Calculated properties

O-terminated TiN(111) (1 ML of O on the sites of the next N layer, with H on one third of the O atoms), surface Ti atom (bonded to 3 O, and to 2 O of the adsorbate; 0.9 Å above the adsorbate-free surface's top heavy atom; one of 2 alike) beside intact adsorbed RuO4, at a coverage of 1.08/nm²; r2SCAN+rVV10 (remark: an idealized termination; partly dissociated, with a bond stretched by over 18%; a bond of the surface opens); shortest Ti–O bond: 1.88 angstrom; d_max(Ti–O): 2.19 angstrom; minimum Ti–O bond distance to the adsorbed species: 1.77 angstrom; largest Ti(surface)–O(adsorbate) bond distance: 1.97 angstrom
bare anatase TiO2(101), surface Ti atom (bonded to 5 O, and to Cl of the adsorbate; 0.7 Å below the adsorbate-free surface's top heavy atom; one of 2 alike) beside reacted MoOCl4 (split into Cl3MoO (on O and Ti) and Cl (on Ti)), coverage 0.86 per nm²; r2SCAN+rVV10 (remark: other products may be lower); shortest Ti–O bond: 1.82 angstrom; d_max(Ti–O): 2.09 angstrom; distance from surface Ti to the bonded Cl atom of the adsorbate: 2.57 angstrom